{"formula": "Al2O3/Al0.25Ga0.75N(0001)", "case": "N vacancy with added F (charge 0; 0.6 Å into the Al0.25Ga0.75N from the interface at the Ga face (0001) of Al0.25Ga0.75N; nearest its centre are F at 0.0 Å, Al at 1.8 Å and Ga at 1.9 Å) in a stack", "xc": "PBEsol on HSE06 geometries", "remark": "atoms' shifts narrowly missed their lab check; one small model of the interface; the glass has partly ordered", "initial-state Al 2p binding-energy shift caused by the defect (one atom 3.2 Å from the defect's centre) [eV]": -0.07, "initial-state N 1s binding-energy shift caused by the defect (one atom 3.3 Å from the defect's centre) [eV]": 0.24, "initial-state N 1s binding-energy shift caused by the defect (one atom 3.5 Å from the defect's centre) [eV]": 0.33, "initial-state Al 2p binding-energy shift caused by the defect (one atom 3.5 Å from the defect's centre) [eV]": -0.09}
{"formula": "orthorhombic Hf0.5Zr0.5O2(100) on amorphous Al2O3", "case": "interstitial O (charge -2; 3.4 Å into the amorphous Al2O3 from the interface; nearest its centre are O at 0.0 Å, Al at 1.8 Å and Al at 1.8 Å) in a stack", "xc": "PBEsol on HSE06 geometries", "remark": "atoms' shifts narrowly missed their lab check; one small model of the interface; the alloy is an ordered stand-in; includes a wider rearrangement of the stack; a lower structure may be missing", "initial-state Al 2p binding-energy shift caused by the defect (mean over 2 atoms 1.8 Å from the defect's centre) [eV]": -0.55, "initial-state Al 2p binding-energy shift caused by the defect (one atom 1.9 Å from the defect's centre) [eV]": -0.64, "initial-state O 1s binding-energy shift caused by the defect (one atom 2.3 Å from the defect's centre) [eV]": -1.54, "initial-state O 1s binding-energy shift caused by the defect (mean over 2 atoms 2.5 Å from the defect's centre) [eV]": -0.64, "initial-state O 1s binding-energy shift caused by the defect (one atom 2.7 Å from the defect's centre, the lower in value of 2 sorts there) [eV]": -0.57, "initial-state O 1s binding-energy shift caused by the defect (one atom 2.7 Å from the defect's centre, the higher in value of 2 sorts there) [eV]": -0.19}
{"formula": "amorphous HfO2 between Ti3AlC(001) electrodes", "case": "interstitial O (4.0 Å into the electrode from the electrode's outer plane; nearest its centre are O at 0.0 Å, Al at 1.8 Å and Ti at 2.0 Å) in a stack", "xc": "PBEsol on r2SCAN geometries", "remark": "atoms' shifts narrowly missed their lab check; one small model of the interface; the stack's own moments are left out", "initial-state Al 2p binding-energy shift caused by the defect (one atom 1.8 Å from the defect's centre) [eV]": 0.39, "initial-state Ti 2p binding-energy shift caused by the defect (mean over 2 atoms 2.0 Å from the defect's centre) [eV]": 0.17, "initial-state Ti 2p binding-energy shift caused by the defect (mean over 2 atoms 2.1 Å from the defect's centre) [eV]": 0.17, "initial-state Al 2p binding-energy shift caused by the defect (one atom 2.7 Å from the defect's centre) [eV]": -0.02, "initial-state C 1s binding-energy shift caused by the defect (mean over 4 atoms 3.0 Å from the defect's centre) [eV]": 0.03, "initial-state Ti 2p binding-energy shift caused by the defect (mean over 2 atoms 3.5 Å from the defect's centre) [eV]": -0.04}